Formula  Space group  System  Method  Remark  Result
ZrSiO4  I41/amd  complex of an interstitial hydrogen atom and an oxygen monovacancy, charge state -2, total spin 1/2, approximate point group C1  DD-PBE0 on HSE06 geometries  -  net spin on all the H atoms 0.11 electrons; net spin on all the O atoms 0.20 electrons; net spin on all the Si atoms 0.07 electrons; net spin on all the Zr atoms 0.62 electrons
m-HfO2  -  complex of an interstitial hydrogen atom and a niobium-for-hafnium substitution, charge state -1, total spin 1/2, approximate point group C1  PBEsol on HSE06 geometries  -  net spin on all the H atoms 0.00 electrons; net spin on all the Hf atoms 0.08 electrons; net spin on all the Nb atoms 0.70 electrons; net spin on all the O atoms 0.22 electrons
ZrHfO4  Pc  complex of an interstitial hydrogen atom and a tantalum-for-hafnium substitution, polar orthorhombic, layer-by-layer Hf/Zr ordering on (001), defect charge +1, total spin 1/2, defect point group ≈ C1  PBEsol on HSE06 geometries  this charge is never the stable one  net spin on all the H atoms 0.02 electrons; net spin on all the Hf atoms 0.03 electrons; net spin on all the O atoms 0.25 electrons; net spin on all the Ta atoms 0.54 electrons; net spin on all the Zr atoms 0.16 electrons
MgO  -  complex of an interstitial hydrogen atom and a sodium-for-magnesium substitution, -1 charge state, S = 1/2, near-C3v symmetry  PBEsol on HSE06 geometries  this charge is never the stable one  net spin on all the H atoms 0.48 electrons; net spin on all the Mg atoms 0.05 electrons; net spin on all the Na atoms 0.00 electrons; net spin on all the O atoms 0.47 electrons